{"formula": "RbCrSnSe4", "sg": "Pm", "case": "neutral Se monovacancy (site 2 of 4), 28-atom cell", "xc": "r²SCAN", "remark": "doubtful: the moment doesn't fit the electron count, so bands are partly filled on this k-mesh", "theoretical gap between filled and empty levels [eV]": 0.000}
{"formula": "CuAl2-type Ta2Ni", "case": "Pt replacing Ni, 1 in 8", "xc": "PET-OMat-S (machine-learned potential)", "substitution energy [eV]": -0.58}
{"formula": "CrRh8", "case": "(100)-oriented slab, about 8 Å thick ({110} on the underlying cubic axes), with Co for the outermost Rh", "xc": "LDA", "remark": "doubtful", "work function [eV]": 4.48}
{"formula": "SrCaZnAs2", "sg": "Cmc21", "case": "(100) surface, 8.5 Å film", "xc": "HSE06", "mean distance to the nearest neighbour [Å]": 2.666, "distance between the film's outermost nuclei [Å]": 6.753, "shortest distance between two atoms [Å]": 2.425}
{"formula": "GeCu2O4", "sg": "C2/c", "case": "Ti replacing Ge, 1 in 4", "xc": "GGA-PBEsol", "net spin moment of the cell [μB]": 0.000, "largest spin moment on one atom [μB]": 0.570}
{"formula": "Mg4LaCu", "sg": "P-62m", "case": "Sn replacing Mg (next to 2 Cu, 2 La and 8 Mg), 1 in 24", "xc": "r²SCAN", "density of states within about 0.4 eV of the Fermi level [states/eV per atom]": 0.536}
{"formula": "Ru2Ir3Co2", "sg": "C2/m", "case": "(100) slab, 4.3 Å film", "xc": "vdW-DF2", "net moment [μB per atom]": 0.60}
{"formula": "uranium dodecaboride", "sg": "Fm-3m", "case": "(001) slab, 11.1 Å film", "measured": "UB12 (Fm-3m): work function 2.96 eV (298 K)", "xc": "MS-PBEl", "work function [eV]": 4.90}
{"formula": "six-layer hexagonal barium ruthenate", "case": "Sr replacing Ba (site 1 of 2), 1 in 6", "xc": "r²SCAN", "density of states within about 0.4 eV of the Fermi level [states/eV per atom]": 0.634}
{"formula": "fergusonite yttrium niobate", "case": "Sc replacing Nb, 1 in 4", "xc": "r²SCAN", "substitution energy [eV]": 3.66}
{"formula": "Ir5GaAl4", "sg": "P4/mmm", "case": "neutral Ir-on-Al antisite (site 2 of 2), 40-atom cell", "xc": "GGA-PBEsol", "density of states within about 0.4 eV of the Fermi level [states/eV per atom]": 0.429}
{"formula": "Ti3TaIn2", "sg": "P4/mmm", "case": "Hf substituting for Ta, 1 in 4", "xc": "GGA-PBEsol", "density of states within about 0.4 eV of the Fermi level [states/eV per atom]": 0.966}